Simulation summary

Formula & Space group & Method & Near-Fermi-level density of states (DOS, window half-width ≈ 0.4 eV) [states/eV per atom] \\
\hline
CoAl & P213 & PBEsol & 0.944 \\